Calculated properties

MoW (Amm2); DFT-PBEsol; density of states N(E) averaged over approximately E_F ± 0.2 eV: 0.544 states/eV per atom
NbSbTi2, (110) film, ~10 Å thick, indexed on the ordered crystal's axes, outermost Sb replaced by As; HSEsol; density of states N(E) averaged over approximately E_F ± 0.2 eV: 0.614 states/eV per atom
CoSnTi (P6_3/mmc), (11-20)-oriented surface, thickness t = 8.8 Å; DFT-PBEsol; density of states N(E) averaged over approximately E_F ± 0.2 eV: 1.110 states/eV per atom
NbPtS2Se2 (Pm), sheet, 2 layers; HSEsol; density of states N(E) averaged over approximately E_F ± 0.2 eV: 0.401 states/eV per atom
Ti6Sn2O (Fm-3m); DFT-PBEsol; density of states N(E) averaged over approximately E_F ± 0.2 eV: 1.237 states/eV per atom
Cu2Ni3 (R-3m); optB88-vdW; density of states N(E) averaged over approximately E_F ± 0.2 eV: 1.108 states/eV per atom; degree of spin polarisation around E_F: -64.69 %; highest spin moment of any atom: 0.595 Bohr magnetons
Mn3Ga4 (R-3m); hybrid DFT (HSE06); density of states N(E) averaged over approximately E_F ± 0.2 eV: 0.448 states/eV per atom; degree of spin polarisation around E_F: -41.86 %; highest spin moment of any atom: 3.670 Bohr magnetons
NiCu3 (P-6m2), (11-20) surface, 3.7 Å film; hybrid DFT (HSE06) (remark: doubtful: the cells may be in different spin or electronic states, so their differences needn't come from the stated change); density of states N(E) averaged over approximately E_F ± 0.2 eV: 0.207 states/eV per atom; degree of spin polarisation around E_F: -4.03 %; highest spin moment of any atom: 0.945 Bohr magnetons
CuMgPd2 (Fm-3m), (110)-oriented surface, thickness t = 4.3 Å; DFT (r2SCAN); density of states N(E) averaged over approximately E_F ± 0.2 eV: 0.275 states/eV per atom
AgLaYZn (P4mm); HISS+SOC; density of states N(E) averaged over approximately E_F ± 0.2 eV: 0.666 states/eV per atom; mean Fermi speed: 3.619 10⁵ m/s
Co6FePd (P3m1), (11-20)-oriented surface, thickness t = 5.0 Å; DFT-PBEsol; density of states N(E) averaged over approximately E_F ± 0.2 eV: 1.160 states/eV per atom; degree of spin polarisation around E_F: -66.86 %; highest spin moment of any atom: 2.864 Bohr magnetons
Ni2AuSn4 (R-3m); r2SCAN+rVV10; density of states N(E) averaged over approximately E_F ± 0.2 eV: 0.341 states/eV per atom